DFT results

r2SCAN+U run on Nd3Cu2Hf(PO4)(SO4)3(TeO3)4 [P1] finished: crystallographic density D_x = 5.26 g/cm3, energy relative to the most stable decomposition products = 26 meV/atom
DFT-r2SCAN run on GdNaOs3Si3 [No. 129] finished: crystallographic density D_x = 9.73 g/cm3, cohesive energy = 5.98 eV per atom, DOS at E_F = 0.286 per eV per atom
DFT-r2SCAN run on BaKO6PoSc [No. 216] finished: crystallographic density D_x = 6.15 g/cm3, energy relative to the most stable decomposition products = -55 meV/atom, cohesive energy = 4.89 eV per atom
DFT-r2SCAN run on GeNNa [No. 186] finished: crystallographic density D_x = 4.27 g/cm3
r2SCAN+rVV10 run on PdO2 [Pnma] finished: crystallographic density D_x = 6.96 g/cm3, energy relative to the most stable decomposition products = 26 meV/atom, cohesive energy = 3.86 eV per atom [measured: PdO2 (rutile, P42/mnm): density = 7.44 g/cm³ (powder, pycnometric)]
DFT-r2SCAN run on CoGeMn2 [No. 44] finished: crystallographic density D_x = 7.63 g/cm3, energy relative to the most stable decomposition products = 92 meV/atom, cohesive energy = 3.89 eV per atom, DOS at E_F = 0.56 per eV per atom
DFT-r2SCAN run on SnGe2Si [I-42d] finished: crystallographic density D_x = 4.92 g/cm3, energy relative to the most stable decomposition products = 38 meV/atom, cohesive energy = 3.88 eV per atom
r2SCAN+rVV10 run on antifluorite K2S finished: crystallographic density D_x = 1.84 g/cm3, energy relative to the most stable decomposition products = -173 meV/atom, cohesive energy = 2.91 eV per atom [measured: density = 1805 kg/m³ (287 K), cohesive energy = 199.9 kcal/mol (experimental atomization energy per formula unit)]
DFT (LDA) run on AgBi2Te4 [No. 166] finished: crystallographic density D_x = 8.39 g/cm3, energy relative to the most stable decomposition products = 28 meV/atom, DOS at E_F = 0.69 per eV per atom
r2SCAN+rVV10 run on Ga6HfInNi8 [No. 221] finished: crystallographic density D_x = 9.62 g/cm3, energy relative to the most stable decomposition products = 97 meV/atom, cohesive energy = 4.52 eV per atom, DOS at E_F = 0.42 per eV per atom
r2SCAN+rVV10 run on AsBiO4 [No. 141] finished: crystallographic density D_x = 6.83 g/cm3, energy relative to the most stable decomposition products = 35 meV/atom, cohesive energy = 4.30 eV per atom [measured: AsBiO4 (phase not stated): density = 7.14 g/cm³]
r2SCAN+rVV10 run on ordered MoTe1.5Se0.5 [No. 194] finished: crystallographic density D_x = 7.37 g/cm3, energy relative to the most stable decomposition products = 9 meV/atom, cohesive energy = 4.11 eV per atom
DFT-r2SCAN run on L11 PtCu [R-3m] finished: crystallographic density D_x = 15.77 g/cm3, energy relative to the most stable decomposition products = -24 meV/atom, cohesive energy = 4.97 eV per atom, DOS at E_F = 0.38 per eV per atom [measured: PtCu (rhombohedral mineral, R-3m): density = 15.63 g/cm³ (calculated from X-ray cell)]
DFT-r2SCAN run on Sr2LaVO3N2 [P21/c] finished: crystallographic density D_x = 5.42 g/cm3, energy relative to the most stable decomposition products = 5 meV/atom, cohesive energy = 5.85 eV per atom
r2SCAN+U run on Ba4Mo3O10 [No. 139] finished: crystallographic density D_x = 6.67 g/cm3, energy relative to the most stable decomposition products = 11 meV/atom
DFT-r2SCAN run on Li4O32TeZn27 [No. 81] finished: crystallographic density D_x = 5.34 g/cm3, energy relative to the most stable decomposition products = 81 meV/atom, cohesive energy = 3.77 eV per atom
r2SCAN+rVV10 run on Ba2In2Se5 [No. 33] finished: crystallographic density D_x = 5.19 g/cm3, energy relative to the most stable decomposition products = 40 meV/atom, cohesive energy = 4.06 eV per atom
DFT-r2SCAN run on CuHf3S6 [No. 162] finished: crystallographic density D_x = 6.60 g/cm3, cohesive energy = 5.62 eV per atom, DOS at E_F = 0.28 per eV per atom
DFT-r2SCAN run on Ni2In2O7 [Fd-3m] finished: crystallographic density D_x = 6.91 g/cm3, energy relative to the most stable decomposition products = -31 meV/atom, cohesive energy = 4.45 eV per atom
DFT-r2SCAN run on AlDyGaO6Y [No. 2] finished: crystallographic density D_x = 6.98 g/cm3, energy relative to the most stable decomposition products = 21 meV/atom
DFT-r2SCAN run on chalcopyrite ZnSnP2 [I-42d] finished: crystallographic density D_x = 4.52 g/cm3, energy relative to the most stable decomposition products = -26 meV/atom, cohesive energy = 3.15 eV per atom [measured: density = 4.527 g/cm³ (chalcopyrite, X-ray)]
r2SCAN+rVV10 run on Hg4InRb8Sn2Te16V [No. 111] finished: crystallographic density D_x = 5.76 g/cm3, energy relative to the most stable decomposition products = 37 meV/atom, cohesive energy = 2.71 eV per atom
DFT-r2SCAN run on AgAu3Pd2 [No. 38] finished: crystallographic density D_x = 15.22 g/cm3, energy relative to the most stable decomposition products = 22 meV/atom, cohesive energy = 3.66 eV per atom, DOS at E_F = 0.27 per eV per atom
DFT-r2SCAN run on C2Mn3 [No. 167] finished: crystallographic density D_x = 6.57 g/cm3, energy relative to the most stable decomposition products = 61 meV/atom, cohesive energy = 4.99 eV per atom, DOS at E_F = 0.24 per eV per atom
DFT-r2SCAN run on Ir10Cu2Au16Be12Cd2Al3 [C2/m] finished: crystallographic density D_x = 15.11 g/cm3, energy relative to the most stable decomposition products = 15 meV/atom, cohesive energy = 4.70 eV per atom, DOS at E_F = 0.21 per eV per atom
r2SCAN+U run on Rb2CoAs2O7 [P-421m] finished: crystallographic density D_x = 3.89 g/cm3, energy relative to the most stable decomposition products = -4 meV/atom
DFT-PBEsol run on B2LaRh2 [No. 139] finished: crystallographic density D_x = 8.19 g/cm3, DOS at E_F = 0.32 per eV per atom
DFT-r2SCAN run on Ni5Ga2N [Cmmm] finished: crystallographic density D_x = 8.62 g/cm3, energy relative to the most stable decomposition products = 119 meV/atom, cohesive energy = 4.40 eV per atom, DOS at E_F = 0.55 per eV per atom
r2SCAN+rVV10 run on Bi2Po [P21/m] finished: crystallographic density D_x = 8.88 g/cm3, energy relative to the most stable decomposition products = 146 meV/atom, cohesive energy = 2.47 eV per atom, DOS at E_F = 0.17 per eV per atom
DFT-r2SCAN run on CeHfO16Th6 [No. 5], no spin finished: crystallographic density D_x = 9.67 g/cm3, cohesive energy = 7.85 eV per atom
DFT-r2SCAN run on CuAg5 [P4/mmm] finished: crystallographic density D_x = 10.22 g/cm3, energy relative to the most stable decomposition products = 44 meV/atom, cohesive energy = 3.00 eV per atom, DOS at E_F = 0.26 per eV per atom
DFT-r2SCAN run on LiNiSn [Pnma] finished: crystallographic density D_x = 6.05 g/cm3, cohesive energy = 3.45 eV per atom, DOS at E_F = 0.395 per eV per atom